ThGeTe (I4/mmm), Cl substituting for Te, 1 in 10 / optB86b-vdW (remark: doubtful: it includes the strain energy of another functional's geometry) / substitution energy -0.87 eV
C15 NaAu2, Ga_Au defect, 1 out of 16 / DFT-PBE / substitution energy -0.09 eV
AlTlS2 (P63/mmc), Mn_Al defect, 1 out of 8 / DFT-r2SCAN / substitution energy 1.00 eV
antifluorite Mg2Ge (Fm-3m), Sn_Ge defect, 1 out of 16 / DFT-r2SCAN / substitution energy 0.45 eV